Simulation summary

[HSE06-D3(BJ)//r²SCAN+rVV10] H-covered Ge(111) with one adatom bound to each topmost Ge, etch step (*Ge)3GeF + F2(g) → (*Ge)2GeF2 + *GeF (F2 breaking the Ge-Ge back bond), 1.25 nm² cell (remark: its k-points omit Γ, so the gap may be too wide): calculated band gap of the thin slab before the reaction step, including surface states = 1.82 eV, vacuum-aligned HOMO level of the starting slab = -5.17 eV, LUMO level of the slab before the etch step (E_vac = 0) = -3.36 eV, calculated thin-slab E_gap incl. surface states after reaction and desorption of any volatile product = 1.95 eV, highest occupied energy level of the slab relative to vacuum after the reaction step and removal of any gaseous product = -5.41 eV, bottom of the slab's unoccupied states relative to vacuum at the end of the step, with any evolved gas removed = -3.46 eV
[r²SCAN+rVV10] OH-functionalized amorphous SiO2 at 4.1 OH/nm², etch step (*O)3SiF + CHF3(g) → (*O)2SiF2 + *OCHF2 (CHF3 breaking the Si-O back bond), at the Si that starts bonded to F at 1.58, O at 1.60, O at 1.61 and O at 1.63 Å, whose 1.63 Å bond breaks, 1.45 nm² cell (remark: one patch of a glass that a learned potential made; one site of one small amorphous model; the reference surface relaxed to a lower form; the saddle may be that of another motion; the surface is metastable, as it has a lower form): calculated Eg of the thin slab at the TS, surface states included = 2.06 eV
[HSE06-D3(BJ)//r²SCAN+rVV10] amorphous Si3N4 with F and NH surface densities of 4.3 and 4.3 nm⁻², respectively, etch step (*N)2SiF2 + HF(g) + NH3(g) → (*N)SiF3 + *NH + NH3(g) (HF breaking the Si-N back bond, with NH3 as the proton's relay; once the site has reacted with 1 HF), at the Si that starts bonded to F at 1.58, F at 1.58, N at 1.72 and N at 1.74 Å, whose 1.72 Å bond breaks, 1.16 nm² cell (remark: one patch of a glass that a learned potential made; one site of one small amorphous model; the surface is metastable, as it has a lower form): calculated band gap of the thin slab before the reaction step, including surface states = 5.04 eV, vacuum-aligned HOMO level of the starting slab = -6.97 eV, LUMO level of the slab before the etch step (E_vac = 0) = -1.93 eV
[HSE06-D3(BJ)//r²SCAN+rVV10] non-crystalline Si2N2O with functional groups at areal densities of 1.7 nm⁻² (NH2), 3.4 nm⁻² (OH) and 3.4 nm⁻² (NH), etch step (*NH)2(*O)Si(OH) + HF(g) → (*NH)(*O)SiF(OH) + *NH2 (HF breaking the Si-N back bond), at the Si that starts bonded to O at 1.62, O at 1.66, N at 1.70 and N at 1.73 Å, whose 1.73 Å bond breaks, 1.18 nm² cell (remark: its edge-sharing tetrahedra may be unusually reactive; one patch of a glass that a learned potential made; one site of one small amorphous model; the surface is metastable, as it has a lower form): calculated HOMO–LUMO gap of the thin slab with the reaction products adsorbed, including surface states = 4.87 eV
[HSE06-D3(BJ)//r²SCAN+rVV10] Si0.5Ge0.5(100), with OH on each dimer's Si and H on its Ge, on alternate sides of the row, etch step (*Ge)(*GeH)(*Si)Si(OH) + HF(g) → (*Ge)(*Si)SiF(OH) + *GeH2 (HF breaking the Si-Ge dimer bond), at the Si that starts bonded to O at 1.66, Si at 2.36, Ge at 2.40 and Ge at 2.46 Å, whose 2.46 Å bond breaks, 1.22 nm² cell (remark: its k-points omit Γ, so the gap may be too wide; one random arrangement of the alloy): calculated band gap of the thin slab before the reaction step, including surface states = 1.89 eV, vacuum-aligned HOMO level of the starting slab = -4.99 eV, LUMO level of the slab before the etch step (E_vac = 0) = -3.10 eV, calculated Eg of the thin slab at the TS, surface states included = 1.87 eV, calculated HOMO–LUMO gap of the thin slab with the reaction products adsorbed, including surface states = 1.96 eV
[HSE06-D3(BJ)//r²SCAN+rVV10] H-covered Si(111) with one adatom bound to each topmost Si, etch step (*Si)3SiH + CF3(g) → (*Si)3Si• + CHF3(g) (CF3• taking H), 1.15 nm² cell (remark: its k-points omit Γ, so the gap may be too wide): calculated band gap of the thin slab before the reaction step, including surface states = 1.85 eV, vacuum-aligned HOMO level of the starting slab = -5.27 eV, LUMO level of the slab before the etch step (E_vac = 0) = -3.42 eV, calculated thin-slab E_gap incl. surface states after reaction and desorption of any volatile product = 1.50 eV, highest occupied energy level of the slab relative to vacuum after the reaction step and removal of any gaseous product = -5.30 eV, bottom of the slab's unoccupied states relative to vacuum at the end of the step, with any evolved gas removed = -3.79 eV
[HSE06-D3(BJ)//r²SCAN+rVV10] fluorinated β-Ga2O3(010), with 2.9 terminal F and 8.7 bridging F per nm², etch step *GaF3 + HF(g) → *GaF3-F + H (on 1 O) (HF splitting its H-F bond), 1.37 nm² cell (remark: the surface is metastable, as it has a lower form): calculated band gap of the thin slab before the reaction step, including surface states = 4.51 eV, vacuum-aligned HOMO level of the starting slab = -9.85 eV, LUMO level of the slab before the etch step (E_vac = 0) = -5.34 eV, calculated Eg of the thin slab at the TS, surface states included = 4.56 eV, calculated HOMO–LUMO gap of the thin slab with the reaction products adsorbed, including surface states = 4.56 eV
[HSE06-D3(BJ)//r²SCAN+rVV10] InP(001)-(2×2):H, reaction Si2H6(g) + H* → SiH3* + SiH4(g) (exchange with a surface group; the molecule's Si atom bonds to the surface group's H atom, and the rest of the molecule stays on the surface) at a surface P atom, one H on each dimer, 1.39 nm² cell (remark: its k-points omit Γ, so the gap may be too wide): calculated thin-slab band gap including surface states before the reaction = 1.89 eV, vacuum-referenced highest occupied level of the unreacted slab = -5.30 eV, vacuum-aligned lowest empty level of the slab before the surface reaction = -3.41 eV, calculated thin-slab Eg at the TS including surface states = 1.72 eV, calculated energy gap of the reacted thin slab including surface states once any gaseous product has left = 1.84 eV, highest occupied level of the slab relative to the vacuum level after the reaction and removal of any gaseous product = -5.18 eV
[HSE06-D3(BJ)//r²SCAN+rVV10] hydroxylated monoclinic ZrO2(001), with 7.5 bridging OH per nm², reaction O-H* + Hf(NEtMe)4 → O-Hf(NEtMe)3* + HNEtMe (first ligand exchange), 1.07 nm² cell: calculated thin-slab band gap including surface states before the reaction = 5.52 eV, vacuum-referenced highest occupied level of the unreacted slab = -7.86 eV, vacuum-aligned lowest empty level of the slab before the surface reaction = -2.34 eV, calculated energy gap of the reacted thin slab including surface states once any gaseous product has left = 3.90 eV, highest occupied level of the slab relative to the vacuum level after the reaction and removal of any gaseous product = -5.48 eV, position of the reacted slab's lowest empty electronic state relative to E_vac after release of any product gas = -1.57 eV
[HSE06-D3(BJ)//r²SCAN+rVV10] H-saturated Si(001)-(2×1) with in-plane strain εxx = εyy = −1.5%, neutral Sb atom on Si's site, 2.29 nm² cell (remark: a state is metallic, and so sensitive to the k-mesh; its electronic state is in doubt; its k-points omit Γ, so the gap may be too wide): calculated gap of the thin slab with its surface states (with Sb in the ninth atomic layer) = 0.05 eV
[r²SCAN+rVV10] monolayer h-BN, etch step F2(g) → F (near the surface, with no covalent bond to it) + F (on 1 B) (F2 breaking its F-F bond), 1.35 nm² cell: calculated band gap of the thin slab before the reaction step, including surface states = 5.59 eV, calculated Eg of the thin slab at the TS, surface states included = 0.83 eV
[HSE06-D3(BJ)//r²SCAN+rVV10] amorphous InGaZnO4 with no adsorbates or capping groups, etch step SF4(g) → F (on 1 Ga) + SF3 (on 1 O) (SF4 breaking its S-F bond), 1.16 nm² cell (remark: one patch of a glass that a learned potential made): calculated band gap of the thin slab before the reaction step, including surface states = 2.98 eV, vacuum-aligned HOMO level of the starting slab = -8.02 eV, LUMO level of the slab before the etch step (E_vac = 0) = -5.04 eV, calculated HOMO–LUMO gap of the thin slab with the reaction products adsorbed, including surface states = 3.08 eV
[r²SCAN+rVV10] clean Si(001)-2×1, with its top layer of P, neutral Sn atom on Si's site, 2.36 nm² cell (remark: includes a rearrangement of the surface; its k-points omit Γ, so the gap may be too wide): calculated gap of the thin slab with its surface states (with Sn in the third atomic layer (under a dimer row)) = 1.18 eV
[HSE06-D3(BJ)//r²SCAN+rVV10] clean 2×2-reconstructed AlN(0001) with aluminum adatoms, reaction H2O(g) → OH* + H* (dissociative adsorption; OH goes to the Al rest atom and H to the Al adatom) at an adatom and the nearest rest atom (bare Al and bare Al), 1.00 nm² cell (remark: its k-points omit Γ, so the gap may be too wide): calculated thin-slab band gap including surface states before the reaction = 1.88 eV, vacuum-referenced highest occupied level of the unreacted slab = -4.66 eV, vacuum-aligned lowest empty level of the slab before the surface reaction = -2.78 eV, calculated thin-slab Eg at the TS including surface states = 1.84 eV, calculated HOMO–LUMO gap of the thin slab with adsorbed reaction products (including surface states) = 1.67 eV
[r²SCAN+rVV10] hydroxylated MgO(111), with 13.1 bridging OH per nm², etch step *Mg + *OH + HCl(g) → *Mg-Cl + H2O(g) (HCl turning OH into H2O), 0.91 nm² cell (remark: the saddle covers only a later part of the step; the saddle may be that of another motion): calculated Eg of the thin slab at the TS, surface states included = 3.09 eV